Simulation summary

We ran HSE06 on Pt2V2TiTa3 in #107 and found that its theoretical energy gap is 0.0 eV. We ran MGGAC on Pt4Sr5 in #12 (cell parameters taken from Ca5Pt4) (remark: doubtful) and found that its density of states within about 0.2 eV of the Fermi energy is 0.255 states/eV per atom.